Relaxed structures from a DFT study of As on O's site at the threading edge (a-type) dislocation in ZnO (P63mc)

They can include metastable forms and reference structures, such as a clean host or a free molecule. Learned potentials proposed many of the starting structures, and made any amorphous part.

The defect in the dipole's cell (AsO339Zn340, charge -1), relaxed in r2SCAN:
680
Lattice="27.3351 0 0 1.646 28.0585 -0.0001 0 0 10.4225" pbc="T T T"
Zn 19.806 17.012 0
Zn 22.816 16.994 0.002
Zn 4.525 17.702 0
Zn 10.778 17.693 0.001
Zn 7.655 17.751 0.001
Zn 15.505 20.349 0.005
Zn 27.106 20.346 0.006
Zn 2.88 20.479 0
Zn 12.41 20.479 0.002
Zn 6.055 20.551 0
Zn 9.246 20.551 0.001
O 21.302 20 1.835
O 3.346 8.883 1.944
O 9.117 9.212 1.936
O 6.184 9.267 1.926
O 4.564 11.995 1.941
O 10.741 11.952 1.946
O 7.668 12.11 1.947
O 21.313 14.154 1.949
O 25.771 17.313 1.949
O 19.64 0.133 1.993
O 23.041 0.203 1.975
O 16.242 0.254 1.976
O 26.476 0.357 1.975
O 2.587 0.542 1.977
O 12.817 0.456 1.978
O 9.395 0.649 1.982
O 6.008 0.679 1.982
O 17.97 2.905 1.975
O 21.327 2.877 1.975
O 14.581 3.034 1.973
O 24.714 2.95 1.971
O 0.809 3.099 1.971
O 11.148 3.247 1.977
O 4.264 3.309 1.978
O 7.704 3.467 1.992
O 19.67 5.634 1.968
O 22.992 5.641 1.967
O 16.346 5.704 1.967
O 26.345 5.73 1.965
O 2.413 5.902 1.964
O 12.979 5.856 1.967
O 9.534 6.141 1.979
O 5.885 6.214 1.98
O 21.323 8.445 1.961
O 18.15 8.491 1.961
O 24.501 8.498 1.96
O 15.018 8.629 1.958
O 27.642 8.65 1.956
O 11.969 8.838 1.95
O 19.772 11.314 1.958
O 22.865 11.314 1.957
O 16.706 11.45 1.957
O 25.933 11.456 1.956
O 1.612 11.692 1.95
O 13.69 11.664 1.954
O 18.28 14.267 1.952
O 24.347 14.263 1.951
O 15.278 14.495 1.955
O 27.349 14.506 1.953
O 12.29 14.738 1.956
O 3.007 14.764 1.953
O 6.094 14.911 1.956
O 9.226 14.901 1.957
O 19.827 17.079 1.951
O 22.79 17.069 1.951
O 16.847 17.317 1.951
O 13.846 17.545 1.963
O 1.441 17.556 1.961
O 4.522 17.705 1.962
O 10.782 17.697 1.964
O 7.655 17.752 1.964
O 18.454 20.147 1.954
O 24.15 20.134 1.952
O 15.48 20.349 1.969
O 27.128 20.341 1.968
O 2.892 20.476 1.965
O 6.059 20.546 1.966
O 9.242 20.547 1.967
O 12.396 20.479 1.966
O 25.024 22.939 1.964
O 17.565 22.963 1.967
O 28.353 23.128 1.969
O 4.339 23.248 1.971
O 14.252 23.16 1.971
O 7.65 23.296 1.971
O 10.953 23.265 1.972
O 19.573 25.507 1.99
O 22.994 25.482 1.992
O 16.118 25.737 1.987
O 26.465 25.681 1.986
O 2.566 25.861 1.977
O 12.707 25.927 1.979
O 5.966 25.987 1.976
O 9.335 26.009 1.978
As 21.3 21.908 2.083
Zn 19.641 2.037 2.596
Zn 16.242 2.145 2.593
Zn 23.04 2.092 2.594
Zn 26.466 2.238 2.593
Zn 12.815 2.342 2.592
Zn 2.583 2.425 2.592
Zn 9.379 2.543 2.594
Zn 6.017 2.571 2.594
Zn 17.992 4.783 2.592
Zn 21.332 4.755 2.593
Zn 24.689 4.825 2.592
Zn 14.628 4.909 2.59
Zn 0.749 4.971 2.589
Zn 11.205 5.12 2.592
Zn 4.203 5.18 2.594
Zn 7.702 5.368 2.597
Zn 19.723 7.498 2.598
Zn 22.928 7.505 2.597
Zn 16.54 7.561 2.596
Zn 26.12 7.584 2.595
Zn 1.913 7.715 2.591
Zn 13.417 7.683 2.593
Zn 4.92 7.909 2.588
Zn 10.392 7.862 2.592
Zn 18.193 10.344 2.599
Zn 21.318 10.297 2.6
Zn 24.447 10.35 2.598
Zn 15.12 10.481 2.596
Zn 27.526 10.501 2.594
Zn 3.205 10.726 2.585
Zn 12.104 10.686 2.588
Zn 9.158 11.04 2.603
Zn 6.146 11.086 2.599
Zn 19.758 13.156 2.598
Zn 22.868 13.156 2.597
Zn 16.695 13.298 2.594
Zn 25.938 13.304 2.593
Zn 1.608 13.541 2.59
Zn 13.692 13.516 2.591
Zn 4.598 13.829 2.6
Zn 10.703 13.791 2.6
Zn 7.656 13.941 2.607
Zn 21.305 15.976 2.6
Zn 18.239 16.103 2.59
Zn 24.381 16.098 2.589
Zn 15.259 16.345 2.596
Zn 27.365 16.355 2.595
Zn 3.034 16.61 2.601
Zn 12.259 16.585 2.602
Zn 9.201 16.745 2.607
Zn 6.103 16.755 2.607
Zn 19.788 18.895 2.574
Zn 22.814 18.886 2.573
Zn 16.884 19.16 2.598
Zn 25.723 19.154 2.597
Zn 1.39 19.408 2.605
Zn 13.89 19.398 2.605
Zn 4.496 19.56 2.603
Zn 7.65 19.608 2.604
Zn 10.798 19.551 2.604
Zn 15.846 22.184 2.592
Zn 26.747 22.173 2.591
Zn 2.707 22.332 2.593
Zn 12.576 22.334 2.596
Zn 6.006 22.41 2.596
Zn 9.294 22.41 2.597
Zn 17.764 24.821 2.601
Zn 24.804 24.792 2.601
Zn 14.36 25.027 2.597
Zn 28.232 24.993 2.596
Zn 4.297 25.12 2.594
Zn 11 25.136 2.596
Zn 7.655 25.167 2.596
Zn 23.023 27.427 2.595
Zn 19.538 27.451 2.595
Zn 16.121 27.621 2.598
Zn 26.447 27.561 2.6
Zn 2.555 27.74 2.594
Zn 12.706 27.81 2.595
Zn 5.974 27.869 2.594
Zn 9.34 27.889 2.597
Zn 21.279 25.016 2.725
Zn 7.632 8.355 2.762
Zn 18.989 21.897 2.755
Zn 23.605 21.877 2.764
O 4.902 7.909 4.542
O 10.397 7.862 4.549
O 6.164 11.044 4.545
O 18.226 16.088 4.549
O 24.396 16.082 4.548
O 19.846 18.865 4.514
O 22.766 18.851 4.511
O 19.642 2.044 4.584
O 16.252 2.144 4.582
O 23.031 2.093 4.582
O 26.459 2.256 4.579
O 2.58 2.442 4.582
O 12.821 2.354 4.582
O 9.386 2.541 4.588
O 6.013 2.57 4.588
O 17.995 4.795 4.574
O 21.332 4.769 4.574
O 24.684 4.838 4.573
O 14.634 4.919 4.574
O 0.743 4.988 4.572
O 11.206 5.133 4.58
O 4.206 5.197 4.58
O 7.709 5.328 4.598
O 19.724 7.505 4.565
O 22.926 7.513 4.564
O 16.544 7.564 4.562
O 26.114 7.589 4.56
O 1.905 7.718 4.552
O 13.421 7.683 4.556
O 7.618 8.055 4.602
O 18.19 10.342 4.563
O 21.318 10.299 4.563
O 24.449 10.349 4.562
O 15.113 10.474 4.561
O 27.531 10.494 4.558
O 3.209 10.729 4.55
O 12.096 10.683 4.555
O 9.136 10.989 4.552
O 19.752 13.151 4.559
O 22.873 13.152 4.558
O 16.681 13.287 4.559
O 25.951 13.293 4.557
O 1.619 13.536 4.558
O 13.679 13.508 4.561
O 4.613 13.812 4.556
O 10.687 13.769 4.56
O 7.655 13.919 4.559
O 21.305 15.964 4.552
O 15.259 16.341 4.565
O 27.366 16.353 4.563
O 3.039 16.6 4.566
O 12.253 16.573 4.568
O 6.106 16.744 4.568
O 9.197 16.733 4.569
O 16.948 19.169 4.566
O 25.664 19.164 4.564
O 1.362 19.402 4.575
O 13.919 19.39 4.577
O 10.808 19.543 4.575
O 4.486 19.553 4.574
O 7.65 19.601 4.574
O 15.915 22.179 4.592
O 26.677 22.172 4.592
O 2.686 22.332 4.583
O 12.597 22.331 4.585
O 6 22.41 4.58
O 9.299 22.409 4.581
O 21.28 24.599 4.615
O 17.788 24.822 4.594
O 24.78 24.794 4.594
O 14.372 25.025 4.59
O 28.22 24.997 4.588
O 4.291 25.127 4.583
O 11.004 25.14 4.584
O 7.655 25.173 4.582
O 19.576 27.399 4.588
O 22.986 27.377 4.588
O 16.138 27.629 4.59
O 26.43 27.573 4.589
O 2.547 27.755 4.584
O 12.714 27.816 4.586
O 5.97 27.879 4.584
O 9.341 27.896 4.586
O 19.261 21.923 4.746
O 23.32 21.9 4.751
Zn 5.94 6.261 5.141
Zn 19.64 0.167 5.207
Zn 23.027 0.216 5.206
Zn 16.254 0.265 5.205
Zn 26.474 0.38 5.201
Zn 12.818 0.474 5.201
Zn 2.587 0.564 5.199
Zn 6.007 0.687 5.2
Zn 9.397 0.656 5.2
Zn 17.969 2.925 5.198
Zn 21.327 2.898 5.199
Zn 14.581 3.047 5.193
Zn 24.712 2.966 5.194
Zn 0.812 3.12 5.191
Zn 4.27 3.332 5.189
Zn 11.145 3.263 5.191
Zn 7.704 3.447 5.194
Zn 19.669 5.64 5.193
Zn 22.994 5.648 5.191
Zn 16.34 5.707 5.186
Zn 26.352 5.733 5.182
Zn 2.435 5.907 5.164
Zn 12.964 5.857 5.171
Zn 9.498 6.16 5.151
Zn 21.323 8.439 5.199
Zn 18.148 8.482 5.198
Zn 24.502 8.489 5.197
Zn 15.017 8.614 5.195
Zn 27.64 8.636 5.193
Zn 11.975 8.826 5.192
Zn 3.334 8.876 5.189
Zn 6.187 9.229 5.197
Zn 9.094 9.163 5.205
Zn 19.767 11.3 5.205
Zn 22.869 11.3 5.204
Zn 16.696 11.434 5.201
Zn 25.942 11.44 5.2
Zn 1.616 11.681 5.195
Zn 13.684 11.651 5.197
Zn 10.726 11.927 5.198
Zn 4.575 11.974 5.195
Zn 7.667 12.091 5.206
Zn 21.312 14.124 5.209
Zn 18.261 14.242 5.203
Zn 24.367 14.237 5.202
Zn 15.262 14.484 5.199
Zn 27.364 14.497 5.198
Zn 12.275 14.722 5.203
Zn 3.021 14.751 5.202
Zn 6.098 14.901 5.208
Zn 9.22 14.89 5.209
Zn 19.798 17.021 5.191
Zn 22.821 17.009 5.188
Zn 16.836 17.318 5.209
Zn 25.782 17.315 5.209
Zn 1.45 17.549 5.21
Zn 13.836 17.535 5.21
Zn 4.526 17.702 5.212
Zn 10.777 17.692 5.214
Zn 7.655 17.75 5.214
Zn 18.508 20.139 5.231
Zn 24.103 20.125 5.232
Zn 15.509 20.344 5.217
Zn 27.1 20.34 5.216
Zn 2.88 20.477 5.215
Zn 6.055 20.55 5.213
Zn 9.245 20.55 5.214
Zn 12.409 20.477 5.216
Zn 21.277 22.662 5.166
Zn 28.319 23.13 5.22
Zn 14.285 23.158 5.219
Zn 4.328 23.259 5.209
Zn 7.65 23.306 5.208
Zn 10.964 23.273 5.21
Zn 19.543 25.517 5.236
Zn 23.026 25.495 5.236
Zn 26.464 25.697 5.212
Zn 16.117 25.751 5.212
Zn 2.563 25.879 5.205
Zn 12.71 25.937 5.205
Zn 5.965 26.002 5.203
Zn 9.337 26.021 5.204
Zn 24.955 22.949 5.285
Zn 17.626 22.973 5.279
Zn 21.311 19.672 5.427
O 9.117 9.212 7.147
O 6.183 9.267 7.137
O 19.817 17.039 7.142
O 22.805 17.021 7.138
O 16.261 0.242 7.196
O 19.641 0.151 7.196
O 23.022 0.192 7.196
O 26.467 0.347 7.189
O 12.826 0.447 7.192
O 2.583 0.535 7.189
O 9.399 0.643 7.194
O 6.008 0.674 7.193
O 17.97 2.909 7.186
O 21.327 2.882 7.186
O 24.71 2.945 7.184
O 14.585 3.029 7.185
O 0.806 3.094 7.183
O 11.15 3.243 7.189
O 4.263 3.305 7.189
O 7.705 3.463 7.204
O 19.67 5.635 7.179
O 22.993 5.641 7.178
O 16.345 5.704 7.178
O 26.344 5.727 7.176
O 2.412 5.899 7.175
O 12.98 5.854 7.178
O 9.535 6.139 7.19
O 5.884 6.212 7.192
O 21.324 8.443 7.172
O 18.149 8.49 7.172
O 24.503 8.496 7.17
O 15.016 8.628 7.169
O 27.643 8.648 7.167
O 11.969 8.838 7.162
O 3.346 8.883 7.156
O 19.77 11.309 7.168
O 22.867 11.309 7.168
O 16.703 11.447 7.168
O 25.936 11.452 7.166
O 1.612 11.694 7.163
O 13.69 11.667 7.165
O 4.564 11.996 7.152
O 10.741 11.954 7.157
O 7.668 12.111 7.159
O 21.313 14.136 7.163
O 24.355 14.25 7.161
O 18.274 14.257 7.163
O 15.279 14.502 7.168
O 27.349 14.512 7.166
O 12.29 14.741 7.167
O 3.007 14.767 7.165
O 6.094 14.912 7.168
O 9.226 14.902 7.169
O 16.855 17.335 7.174
O 25.765 17.329 7.172
O 13.85 17.55 7.174
O 1.439 17.561 7.173
O 4.52 17.708 7.175
O 10.784 17.699 7.176
O 7.655 17.754 7.176
O 18.522 20.149 7.174
O 24.094 20.132 7.173
O 27.098 20.343 7.176
O 15.513 20.351 7.178
O 2.878 20.475 7.178
O 6.055 20.545 7.178
O 9.247 20.546 7.179
O 12.412 20.477 7.18
O 21.282 22.71 7.173
O 17.692 22.937 7.243
O 24.885 22.908 7.247
O 14.305 23.139 7.198
O 28.297 23.106 7.197
O 4.322 23.241 7.186
O 7.65 23.292 7.185
O 10.97 23.258 7.188
O 19.577 25.507 7.216
O 22.994 25.486 7.215
O 16.137 25.719 7.2
O 26.444 25.661 7.199
O 2.555 25.849 7.19
O 12.717 25.916 7.192
O 5.963 25.981 7.189
O 9.338 26.004 7.19
O 21.32 19.947 7.264
Zn 23.151 21.847 7.681
Zn 19.414 21.883 7.684
Zn 19.641 2.04 7.807
Zn 16.248 2.133 7.803
Zn 23.033 2.08 7.804
Zn 26.461 2.23 7.804
Zn 12.818 2.335 7.803
Zn 2.581 2.42 7.803
Zn 9.381 2.539 7.805
Zn 6.017 2.567 7.806
Zn 17.991 4.785 7.804
Zn 21.333 4.757 7.805
Zn 24.688 4.82 7.803
Zn 14.629 4.905 7.801
Zn 0.748 4.967 7.8
Zn 11.206 5.116 7.803
Zn 4.202 5.177 7.805
Zn 7.702 5.366 7.808
Zn 19.722 7.498 7.809
Zn 22.929 7.504 7.808
Zn 16.539 7.561 7.808
Zn 26.121 7.581 7.806
Zn 1.914 7.713 7.802
Zn 13.417 7.681 7.804
Zn 4.92 7.908 7.8
Zn 10.392 7.862 7.803
Zn 18.191 10.342 7.811
Zn 21.318 10.296 7.811
Zn 24.449 10.348 7.81
Zn 15.117 10.48 7.807
Zn 27.529 10.498 7.806
Zn 3.205 10.727 7.796
Zn 12.104 10.686 7.799
Zn 9.159 11.04 7.814
Zn 6.146 11.087 7.81
Zn 22.873 13.15 7.809
Zn 19.753 13.15 7.81
Zn 16.689 13.294 7.806
Zn 25.945 13.298 7.805
Zn 1.608 13.545 7.801
Zn 13.692 13.52 7.802
Zn 4.598 13.831 7.811
Zn 10.704 13.793 7.812
Zn 7.656 13.943 7.819
Zn 21.306 15.964 7.803
Zn 18.233 16.094 7.804
Zn 24.391 16.084 7.803
Zn 15.266 16.355 7.807
Zn 27.361 16.364 7.807
Zn 3.031 16.614 7.813
Zn 12.263 16.589 7.813
Zn 9.202 16.747 7.819
Zn 6.102 16.758 7.818
Zn 19.814 18.847 7.818
Zn 22.809 18.824 7.816
Zn 16.94 19.191 7.82
Zn 25.676 19.182 7.82
Zn 1.364 19.416 7.813
Zn 13.919 19.406 7.813
Zn 4.487 19.564 7.813
Zn 7.651 19.611 7.815
Zn 10.809 19.555 7.815
Zn 15.945 22.175 7.808
Zn 26.642 22.162 7.806
Zn 2.676 22.332 7.802
Zn 12.607 22.334 7.804
Zn 5.998 22.41 7.806
Zn 9.302 22.411 7.807
Zn 21.281 24.604 7.756
Zn 17.797 24.809 7.829
Zn 24.768 24.777 7.83
Zn 14.376 25.015 7.808
Zn 28.215 24.98 7.807
Zn 4.291 25.116 7.806
Zn 11.005 25.132 7.808
Zn 7.655 25.165 7.808
Zn 19.575 27.409 7.814
Zn 22.986 27.386 7.815
Zn 26.431 27.547 7.807
Zn 16.137 27.609 7.806
Zn 2.548 27.731 7.805
Zn 12.712 27.802 7.805
Zn 5.972 27.865 7.805
Zn 9.342 27.886 7.808
Zn 7.632 8.356 7.974
O 19.341 21.894 9.698
O 23.227 21.862 9.697
O 19.642 2.05 9.798
O 16.25 2.147 9.793
O 23.033 2.096 9.792
O 26.459 2.253 9.79
O 2.58 2.442 9.792
O 12.82 2.352 9.793
O 9.386 2.54 9.799
O 6.013 2.569 9.799
O 17.994 4.797 9.786
O 21.333 4.771 9.786
O 24.685 4.839 9.783
O 14.633 4.92 9.785
O 0.744 4.987 9.782
O 11.206 5.132 9.791
O 4.206 5.196 9.791
O 7.709 5.327 9.808
O 19.723 7.505 9.777
O 22.926 7.513 9.776
O 16.543 7.565 9.774
O 26.115 7.589 9.771
O 1.905 7.717 9.763
O 13.421 7.683 9.768
O 4.902 7.909 9.753
O 10.397 7.862 9.76
O 7.618 8.055 9.814
O 18.189 10.341 9.774
O 21.318 10.298 9.775
O 24.45 10.348 9.773
O 15.113 10.474 9.772
O 27.532 10.494 9.77
O 3.209 10.729 9.761
O 12.097 10.683 9.766
O 6.164 11.044 9.756
O 9.137 10.989 9.763
O 19.75 13.149 9.771
O 22.874 13.149 9.771
O 16.68 13.286 9.771
O 25.953 13.291 9.769
O 1.619 13.538 9.769
O 13.68 13.51 9.771
O 4.612 13.812 9.768
O 10.687 13.77 9.771
O 7.655 13.919 9.771
O 21.306 15.963 9.761
O 18.232 16.087 9.766
O 24.392 16.078 9.764
O 15.263 16.345 9.776
O 27.362 16.356 9.774
O 3.038 16.6 9.778
O 12.254 16.573 9.779
O 6.105 16.744 9.779
O 9.198 16.733 9.78
O 19.806 18.847 9.771
O 22.816 18.824 9.768
O 16.952 19.186 9.788
O 25.664 19.18 9.787
O 1.363 19.403 9.785
O 13.92 19.391 9.786
O 10.808 19.544 9.786
O 4.486 19.554 9.784
O 7.65 19.602 9.785
O 15.936 22.176 9.808
O 26.653 22.167 9.806
O 2.679 22.332 9.791
O 12.603 22.332 9.793
O 5.999 22.411 9.789
O 9.3 22.41 9.79
O 21.28 24.585 9.79
O 17.807 24.818 9.828
O 24.758 24.789 9.829
O 14.378 25.027 9.799
O 28.214 24.998 9.799
O 4.29 25.128 9.793
O 11.006 25.14 9.795
O 7.655 25.174 9.793
O 19.577 27.407 9.814
O 22.984 27.384 9.815
O 16.138 27.621 9.798
O 26.43 27.564 9.797
O 2.547 27.753 9.794
O 12.714 27.814 9.796
O 5.97 27.878 9.794
O 9.341 27.896 9.796
Zn 21.277 22.668 10.198
Zn 21.32 19.843 10.308
Zn 19.64 0.173 10.417
Zn 23.031 0.214 10.403
Zn 16.25 0.264 10.402
Zn 26.471 0.375 10.408
Zn 12.82 0.47 10.408
Zn 2.586 0.562 10.409
Zn 6.007 0.687 10.41
Zn 9.398 0.655 10.41
Zn 17.966 2.926 10.408
Zn 21.329 2.9 10.408
Zn 14.58 3.048 10.402
Zn 24.713 2.966 10.403
Zn 0.811 3.119 10.401
Zn 4.27 3.331 10.4
Zn 11.145 3.262 10.401
Zn 7.704 3.447 10.404
Zn 19.669 5.64 10.404
Zn 22.996 5.648 10.402
Zn 16.338 5.707 10.397
Zn 26.353 5.733 10.393
Zn 2.435 5.907 10.375
Zn 12.963 5.857 10.382
Zn 9.497 6.16 10.362
Zn 5.94 6.261 10.351
Zn 21.323 8.438 10.41
Zn 18.148 8.482 10.409
Zn 24.503 8.489 10.408
Zn 15.016 8.615 10.406
Zn 27.64 8.635 10.404
Zn 11.974 8.826 10.403
Zn 3.334 8.877 10.399
Zn 6.187 9.229 10.408
Zn 9.094 9.163 10.417
Zn 19.766 11.298 10.417
Zn 22.87 11.298 10.416
Zn 16.695 11.433 10.413
Zn 25.943 11.439 10.412
Zn 1.616 11.682 10.405
Zn 13.683 11.652 10.407
Zn 10.726 11.928 10.409
Zn 4.575 11.975 10.406
Zn 7.667 12.092 10.417
Zn 21.312 14.121 10.416
Zn 18.26 14.241 10.414
Zn 24.369 14.234 10.414
Zn 15.263 14.488 10.409
Zn 27.363 14.5 10.408
Zn 12.275 14.723 10.414
Zn 3.021 14.752 10.413
Zn 6.098 14.902 10.419
Zn 9.22 14.89 10.42
Zn 16.844 17.329 10.405
Zn 25.774 17.324 10.405
Zn 13.839 17.537 10.42
Zn 1.448 17.55 10.419
Zn 18.514 20.2 10.402
Zn 24.099 20.184 10.401
Zn 17.713 22.927 10.383
Zn 24.862 22.898 10.38
Zn 28.302 23.127 10.412
Zn 14.3 23.156 10.413
Zn 4.323 23.258 10.415
Zn 7.65 23.306 10.416
Zn 10.969 23.272 10.416
Zn 19.587 25.507 10.393
Zn 22.981 25.485 10.395
Zn 16.128 25.741 10.42
Zn 26.452 25.686 10.421
Zn 2.559 25.876 10.415
Zn 12.714 25.936 10.415
Zn 5.964 26.001 10.414
Zn 9.338 26.021 10.414
